Computed values

r²SCAN gives YAsSe (Cmce) a formation energy per atom of -1.65 eV/atom.